Relaxed structures from a DFT study of OH adsorbed on Si-terminated Mo3Si(110) precovered with 14.8 Si per nm²

They can include metastable forms and reference structures, such as a clean host or a free molecule. Learned potentials proposed many of the starting structures, and made any amorphous part.

A slab (HMo48OSi44), relaxed in rev-vdW-DF2 with the first 32 atoms held:
94
Lattice="11.9807 0 0 -3.9936 11.2955 0 0 0 25" pbc="T T F"
Si 5.99 0 6
Si 9.984 1.412 6
Si 1.997 2.824 6
Si 5.99 4.236 6
Si -1.997 5.648 6
Si 1.997 7.06 6
Si 5.99 8.472 6
Si -1.997 9.884 6
Mo 0.499 0.706 6.865
Mo 3.494 0.706 6.865
Mo -0.499 3.53 6.865
Mo 8.486 3.53 6.865
Mo 4.493 6.354 6.865
Mo 7.488 6.354 6.865
Mo 0.499 9.178 6.865
Mo 3.494 9.178 6.865
Mo 7.987 0.706 7.729
Mo 5.99 2.118 7.729
Mo 3.994 3.53 7.729
Mo 1.997 4.942 7.729
Mo 0 6.354 7.729
Mo -1.997 7.766 7.729
Mo 7.987 9.178 7.729
Mo 5.99 10.589 7.729
Mo 1.498 2.118 8.594
Mo 10.483 2.118 8.594
Mo 6.489 4.942 8.594
Mo 9.485 4.942 8.594
Mo 2.496 7.766 8.594
Mo 5.491 7.766 8.594
Mo -1.498 10.589 8.594
Mo 1.498 10.589 8.594
Si 0.002 0 9.431
Si 3.996 1.397 9.435
Si -0.005 4.239 9.441
Si 4.005 5.659 9.448
Si 0 8.492 9.431
Si 3.999 9.883 9.446
Si 7.982 2.832 9.47
Si 7.981 7.056 9.472
Mo 9.443 0.672 10.312
Mo 6.536 0.768 10.337
Mo 5.463 3.482 10.316
Mo 2.522 3.603 10.292
Mo 1.449 6.289 10.304
Mo -1.469 6.374 10.295
Mo -2.538 9.124 10.318
Mo 6.539 9.231 10.308
Mo 1.988 0.73 11.139
Mo 0.003 2.132 11.082
Mo 1.997 9.191 11.104
Mo 9.989 3.521 11.154
Mo 8.007 4.942 11.198
Mo 6.002 6.344 11.168
Mo 3.989 7.765 11.167
Mo -0.01 10.602 11.247
Mo 4.375 1.957 12.097
Mo 3.601 5.039 12.141
Mo -0.437 7.854 12.063
Mo 7.607 10.764 12.145
Mo 4.405 10.499 12.151
Mo 7.571 2.203 12.279
Mo 0.436 4.82 12.286
Mo 8.397 7.68 12.263
Si 10.03 1.361 12.687
Si 2.076 2.928 12.658
Si 5.916 4.09 12.74
Si 1.918 6.965 12.669
Si 6.017 8.637 12.672
Si -2.096 9.803 12.719
Si 6.087 0.077 12.753
Si -1.894 5.795 12.751
Si 4.829 6.718 13.632
Si 3.063 8.86 13.607
Si 1.089 0.915 13.725
Si -1.246 3.557 13.711
Si 0.737 9.405 13.673
Si 3.362 0.18 13.824
Si 7.154 6.028 13.75
Si 8.411 4.011 13.867
Si 3.93 3.401 14.245
Si -1.602 8 14.253
Si 8.551 0.55 14.398
Si 7.595 9.346 14.393
Si 5.274 1.467 14.611
Si 1.325 5.63 14.597
Si 0.89 3.253 14.736
Si 4.993 9.481 14.817
Si 11.068 0.323 14.874
Si 3.604 5.494 15.215
Si 7.404 2.372 15.266
Si 8.405 7.372 15.337
O 0.28 6.413 15.663
H 0.666 6.7 16.508

A slab (HMo48OSi44), relaxed in rev-vdW-DF2 with the first 32 atoms held:
94
Lattice="11.9807 0 0 -3.9936 11.2955 0 0 0 25" pbc="T T F"
Si 5.99 0 6
Si 9.984 1.412 6
Si 1.997 2.824 6
Si 5.99 4.236 6
Si -1.997 5.648 6
Si 1.997 7.06 6
Si 5.99 8.472 6
Si -1.997 9.884 6
Mo 0.499 0.706 6.865
Mo 3.494 0.706 6.865
Mo -0.499 3.53 6.865
Mo 8.486 3.53 6.865
Mo 4.493 6.354 6.865
Mo 7.488 6.354 6.865
Mo 0.499 9.178 6.865
Mo 3.494 9.178 6.865
Mo 7.987 0.706 7.729
Mo 5.99 2.118 7.729
Mo 3.994 3.53 7.729
Mo 1.997 4.942 7.729
Mo 0 6.354 7.729
Mo -1.997 7.766 7.729
Mo 7.987 9.178 7.729
Mo 5.99 10.589 7.729
Mo 1.498 2.118 8.594
Mo 10.483 2.118 8.594
Mo 6.489 4.942 8.594
Mo 9.485 4.942 8.594
Mo 2.496 7.766 8.594
Mo 5.491 7.766 8.594
Mo -1.498 10.589 8.594
Mo 1.498 10.589 8.594
Si 0 0 9.441
Si 3.998 1.397 9.437
Si -0.01 4.236 9.441
Si 3.995 5.644 9.424
Si -0.007 8.494 9.445
Si 3.996 9.886 9.44
Si 7.987 2.817 9.455
Si 7.984 7.061 9.461
Mo 9.436 0.664 10.31
Mo 6.537 0.768 10.342
Mo 5.471 3.471 10.308
Mo 2.512 3.591 10.328
Mo 1.461 6.309 10.327
Mo -1.477 6.41 10.299
Mo -2.532 9.127 10.336
Mo 6.542 9.218 10.309
Mo 2.005 0.727 11.112
Mo 0.013 2.109 11.13
Mo 7.987 4.924 11.134
Mo 5.986 6.343 11.148
Mo 3.971 7.765 11.114
Mo 1.991 9.164 11.11
Mo 9.969 3.499 11.161
Mo 0.004 10.614 11.248
Mo 4.366 2.049 12.114
Mo 0.361 4.802 12.132
Mo 3.625 5.093 12.104
Mo -0.382 7.867 12.142
Mo 4.42 10.458 12.136
Mo 7.608 10.717 12.139
Mo 8.373 7.622 12.285
Mo 7.538 2.22 12.358
Si 6.099 0.042 12.719
Si 10.009 1.302 12.687
Si 5.977 4.174 12.716
Si -1.978 5.705 12.694
Si 5.967 8.534 12.671
Si -2.079 9.791 12.745
Si 2.04 2.991 12.781
Si 1.957 6.902 12.771
Si 1.029 0.984 13.628
Si 3.025 8.886 13.601
Si 3.331 0.275 13.75
Si -1.15 3.398 13.736
Si 0.711 9.535 13.705
Si 5.224 6.422 13.752
Si 8.484 4.012 13.915
Si -1.886 7.775 14.236
Si 4.066 3.623 14.266
Si 7.563 6.188 14.28
Si -0.027 6.259 14.295
Si 8.558 0.482 14.426
Si 5.465 1.608 14.439
Si 7.522 9.296 14.369
Si 3.101 5.817 14.717
Si 11.077 0.348 14.822
Si 0.924 4.073 14.758
Si 4.962 9.422 14.829
Si 7.508 2.343 15.356
Si 8.432 7.725 15.862
O 8.507 7.775 17.511
H 8.888 8.552 17.953

A slab (HMo48OSi44), relaxed in rev-vdW-DF2 with the first 32 atoms held:
94
Lattice="11.9807 0 0 -3.9936 11.2955 0 0 0 25" pbc="T T F"
Si 5.99 0 6
Si 9.984 1.412 6
Si 1.997 2.824 6
Si 5.99 4.236 6
Si -1.997 5.648 6
Si 1.997 7.06 6
Si 5.99 8.472 6
Si -1.997 9.884 6
Mo 0.499 0.706 6.865
Mo 3.494 0.706 6.865
Mo -0.499 3.53 6.865
Mo 8.486 3.53 6.865
Mo 4.493 6.354 6.865
Mo 7.488 6.354 6.865
Mo 0.499 9.178 6.865
Mo 3.494 9.178 6.865
Mo 7.987 0.706 7.729
Mo 5.99 2.118 7.729
Mo 3.994 3.53 7.729
Mo 1.997 4.942 7.729
Mo 0 6.354 7.729
Mo -1.997 7.766 7.729
Mo 7.987 9.178 7.729
Mo 5.99 10.589 7.729
Mo 1.498 2.118 8.594
Mo 10.483 2.118 8.594
Mo 6.489 4.942 8.594
Mo 9.485 4.942 8.594
Mo 2.496 7.766 8.594
Mo 5.491 7.766 8.594
Mo -1.498 10.589 8.594
Mo 1.498 10.589 8.594
Si 11.976 0 9.433
Si 0.003 4.226 9.438
Si 3.997 5.646 9.444
Si 7.988 7.043 9.429
Si 3.975 9.885 9.441
Si 3.996 1.413 9.47
Si 7.985 2.836 9.461
Si 0.011 8.477 9.466
Mo 9.442 0.666 10.332
Mo 6.516 0.767 10.306
Mo 5.476 3.481 10.341
Mo 2.552 3.57 10.303
Mo 1.455 6.306 10.289
Mo -1.449 6.417 10.318
Mo -2.516 9.123 10.302
Mo 6.501 9.236 10.325
Mo 1.982 0.702 11.127
Mo 9.977 3.529 11.11
Mo 5.991 6.37 11.115
Mo 4.003 7.763 11.128
Mo -0.029 2.114 11.154
Mo 7.979 4.946 11.239
Mo 1.982 9.168 11.203
Mo -0.02 10.587 11.159
Mo 0.416 4.824 12.115
Mo 3.617 5.074 12.144
Mo 8.359 7.676 12.078
Mo 4.355 10.431 12.129
Mo 7.622 10.713 12.11
Mo 4.368 2.046 12.24
Mo 7.612 2.201 12.234
Mo -0.443 7.866 12.306
Si 1.99 6.921 12.648
Si 5.967 0.114 12.68
Si 1.982 2.934 12.672
Si -1.877 5.732 12.695
Si -2.042 9.789 12.733
Si 9.911 1.212 12.785
Si 5.903 4.125 12.79
Si 6.029 8.618 12.784
Si -0.844 3.13 13.602
Si 8.878 3.872 13.64
Si 5.117 6.555 13.626
Si 1.102 0.87 13.687
Si 7.434 5.87 13.755
Si 2.96 8.914 13.76
Si 0.641 9.57 13.849
Si 3.45 0.34 13.89
Si 7.644 0.463 14.296
Si 7.987 9.26 14.262
Si 3.408 3.81 14.409
Si 0.476 6.172 14.393
Si -2.559 7.314 14.432
Si 11.049 0.189 14.73
Si 6.657 2.658 14.676
Si 3.07 6.236 14.774
Si 4.934 9.811 14.789
Si 0.947 3.894 14.894
Si 4.501 1.959 15.252
Si -0.503 8.058 15.326
O 7.465 3.29 16.013
H 7.002 3.157 16.86

A slab (HMo48OSi44), relaxed in rev-vdW-DF2 with the first 32 atoms held:
94
Lattice="11.9807 0 0 -3.9936 11.2955 0 0 0 25" pbc="T T F"
Si 5.99 0 6
Si 9.984 1.412 6
Si 1.997 2.824 6
Si 5.99 4.236 6
Si -1.997 5.648 6
Si 1.997 7.06 6
Si 5.99 8.472 6
Si -1.997 9.884 6
Mo 0.499 0.706 6.865
Mo 3.494 0.706 6.865
Mo -0.499 3.53 6.865
Mo 8.486 3.53 6.865
Mo 4.493 6.354 6.865
Mo 7.488 6.354 6.865
Mo 0.499 9.178 6.865
Mo 3.494 9.178 6.865
Mo 7.987 0.706 7.729
Mo 5.99 2.118 7.729
Mo 3.994 3.53 7.729
Mo 1.997 4.942 7.729
Mo 0 6.354 7.729
Mo -1.997 7.766 7.729
Mo 7.987 9.178 7.729
Mo 5.99 10.589 7.729
Mo 1.498 2.118 8.594
Mo 10.483 2.118 8.594
Mo 6.489 4.942 8.594
Mo 9.485 4.942 8.594
Mo 2.496 7.766 8.594
Mo 5.491 7.766 8.594
Mo -1.498 10.589 8.594
Mo 1.498 10.589 8.594
Si 0 -0.001 9.442
Si 3.998 1.397 9.436
Si -0.01 4.236 9.441
Si 3.994 5.644 9.425
Si -0.006 8.493 9.444
Si 3.996 9.885 9.44
Si 7.988 2.817 9.455
Si 7.984 7.061 9.461
Mo 9.438 0.664 10.31
Mo 6.539 0.769 10.342
Mo 5.471 3.471 10.307
Mo 2.511 3.591 10.328
Mo 1.46 6.308 10.327
Mo -1.477 6.409 10.298
Mo -2.53 9.128 10.336
Mo 6.543 9.219 10.311
Mo 2.006 0.726 11.112
Mo 0.013 2.109 11.128
Mo 7.987 4.923 11.134
Mo 5.987 6.342 11.143
Mo 3.972 7.765 11.117
Mo 1.992 9.165 11.11
Mo 9.97 3.498 11.164
Mo 0.004 10.613 11.246
Mo 4.366 2.048 12.111
Mo 0.358 4.8 12.135
Mo 3.623 5.091 12.104
Mo -0.38 7.867 12.142
Mo 4.42 10.459 12.136
Mo 7.609 10.716 12.147
Mo 8.374 7.622 12.273
Mo 7.536 2.223 12.36
Si 6.098 0.043 12.72
Si 10.007 1.302 12.686
Si 5.972 4.176 12.717
Si -1.979 5.707 12.693
Si 5.968 8.535 12.672
Si -2.078 9.789 12.744
Si 2.037 2.989 12.783
Si 1.956 6.9 12.77
Si 1.041 0.975 13.631
Si 3.033 8.879 13.601
Si -1.155 3.4 13.742
Si 5.211 6.43 13.742
Si 0.719 9.53 13.705
Si 3.341 0.268 13.752
Si 8.478 4.022 13.91
Si -1.899 7.774 14.23
Si 4.054 3.621 14.264
Si 7.549 6.197 14.268
Si -0.033 6.268 14.296
Si 8.541 0.497 14.424
Si 5.458 1.612 14.439
Si 7.482 9.326 14.387
Si 3.096 5.821 14.717
Si 11.069 0.39 14.822
Si 0.919 4.085 14.761
Si 4.95 9.45 14.839
Si 7.497 2.358 15.354
Si 8.412 7.754 15.849
O 8.49 8.002 17.483
H 8.63 7.234 18.06

A slab (HMo48OSi44), relaxed in rev-vdW-DF2 with the first 32 atoms held:
94
Lattice="11.9807 0 0 -3.9936 11.2955 0 0 0 25" pbc="T T F"
Si 5.99 0 6
Si 9.984 1.412 6
Si 1.997 2.824 6
Si 5.99 4.236 6
Si -1.997 5.648 6
Si 1.997 7.06 6
Si 5.99 8.472 6
Si -1.997 9.884 6
Mo 0.499 0.706 6.865
Mo 3.494 0.706 6.865
Mo -0.499 3.53 6.865
Mo 8.486 3.53 6.865
Mo 4.493 6.354 6.865
Mo 7.488 6.354 6.865
Mo 0.499 9.178 6.865
Mo 3.494 9.178 6.865
Mo 7.987 0.706 7.729
Mo 5.99 2.118 7.729
Mo 3.994 3.53 7.729
Mo 1.997 4.942 7.729
Mo 0 6.354 7.729
Mo -1.997 7.766 7.729
Mo 7.987 9.178 7.729
Mo 5.99 10.589 7.729
Mo 1.498 2.118 8.594
Mo 10.483 2.118 8.594
Mo 6.489 4.942 8.594
Mo 9.485 4.942 8.594
Mo 2.496 7.766 8.594
Mo 5.491 7.766 8.594
Mo -1.498 10.589 8.594
Mo 1.498 10.589 8.594
Si 11.975 0.001 9.446
Si 3.994 1.391 9.431
Si -0.011 4.225 9.447
Si 3.999 5.645 9.441
Si -0.002 8.488 9.434
Si 3.992 9.884 9.431
Si 7.993 2.827 9.472
Si 7.992 7.051 9.471
Mo 9.435 0.652 10.308
Mo 6.532 0.76 10.319
Mo 5.462 3.51 10.295
Mo 2.545 3.595 10.305
Mo 1.472 6.28 10.291
Mo -1.47 6.403 10.315
Mo -2.543 9.115 10.337
Mo 6.532 9.211 10.312
Mo 1.997 0.694 11.101
Mo 3.991 7.752 11.081
Mo 2.008 9.153 11.139
Mo 0.004 2.118 11.165
Mo 9.971 3.539 11.168
Mo 7.967 4.941 11.197
Mo 5.986 6.362 11.155
Mo 0.01 10.577 11.248
Mo 4.43 2.03 12.063
Mo 0.393 4.843 12.141
Mo -0.381 7.925 12.093
Mo 4.373 10.415 12.147
Mo 7.573 10.681 12.152
Mo 7.577 2.204 12.267
Mo 3.556 5.064 12.287
Mo 8.409 7.683 12.286
Si 6.088 0.079 12.719
Si 9.957 1.248 12.669
Si 2.074 2.917 12.67
Si 5.887 4.088 12.749
Si -1.922 5.789 12.738
Si 1.918 6.957 12.658
Si 5.946 8.522 12.685
Si -2.094 9.816 12.747
Si 0.935 1.019 13.607
Si -0.839 3.168 13.635
Si 3.261 0.478 13.676
Si 5.236 6.329 13.713
Si 2.897 8.974 13.729
Si 8.816 3.855 13.756
Si 0.619 9.702 13.826
Si 7.561 5.873 13.863
Si 0.06 6.478 14.241
Si 5.591 1.877 14.254
Si 8.39 0.537 14.397
Si 7.413 9.339 14.405
Si 2.669 4.257 14.597
Si -1.307 8.402 14.591
Si 3.1 6.635 14.739
Si 10.98 0.414 14.817
Si 4.903 9.557 14.875
Si 0.389 4.39 15.217
Si 7.564 2.506 15.337
Si 8.553 7.513 15.278
O 3.717 3.47 15.658
H 3.337 3.18 16.505
